First-principles data

SrMnIrAs2 [F222], -0.8% uniaxial strain along [001] by SevenNet-l3i5 (machine-learned potential) -> energy relative to the unstrained cell 0.262 meV/atom, uniaxial stress, positive in tension -0.514 GPa
Cd2Te7Zn5 [R3m], +0.5% biaxial strain parallel to (0001) by r²SCAN -> energy relative to the unstrained cell 0.345 meV/atom, mean in-plane stress, positive in tension 0.445 GPa
O6Ru2Sr [P-31m], -0.75% biaxial strain parallel to (11-20) by N12 -> energy relative to the unstrained cell 0.833 meV/atom, mean in-plane stress, positive in tension -0.981 GPa
CoP2U [P4/nmm], under uniaxial strain of +3% in the [001] direction by LDA (remark: doubtful) -> energy relative to the unstrained cell 3.212 meV/atom, uniaxial stress, positive in tension 1.748 GPa
Co3GeSi [Cmcm], -0.8% biaxial strain parallel to (001) by PET-OMat-S (machine-learned potential) -> energy relative to the unstrained cell 1.403 meV/atom, mean in-plane stress, positive in tension -2.381 GPa
Ta2W5 [C2/m], +2% biaxial strain parallel to (001) by CHGNet 0.3.0 (machine-learned potential) -> energy relative to the unstrained cell 6.875 meV/atom, mean in-plane stress, positive in tension 3.428 GPa
Pb4SnS5 [R-3m], +2.25% shear strain between [11-20] and [1-100] by PET-OMAD-S (machine-learned potential) -> energy relative to the unstrained cell 1.184 meV/atom, shear stress 0.660 GPa
L21 Fe2MnSi, +2% biaxial strain parallel to (001) by CHGNet 0.3.0 (machine-learned potential) -> energy relative to the unstrained cell 1.848 meV/atom, mean in-plane stress, positive in tension 1.539 GPa
Cu2In3Ti3 [P-62m], +0.8% biaxial strain parallel to (0001) by SevenNet-l3i5 (machine-learned potential) -> energy relative to the unstrained cell 0.800 meV/atom, mean in-plane stress, positive in tension 0.896 GPa
Pd2AuAgSn4 [P-3m1], +1.5% uniaxial strain along [0001] by OFR2 (remark: doubtful) -> energy relative to the unstrained cell 0.877 meV/atom
hanawaltite (Cl2Hg7O3), (001) plane strained biaxially by +2%, remaining dimensions unchanged by CHGNet 0.3.0 (machine-learned potential) -> energy relative to the unstrained cell 2.070 meV/atom, mean in-plane stress, positive in tension 0.713 GPa
AuIn2 [Fm-3m], [001], [110] shear strain component = +1.8% by OFR2 -> energy relative to the unstrained cell 0.076 meV/atom, shear stress 0.254 GPa